First-principles data

When Ru4V2SiAs (No. 123) is calculated with r2SCAN, the bulk modulus B is 253 GPa. When V4Al (I4/mmm) is calculated with r2SCAN, the bulk modulus B is 141 GPa.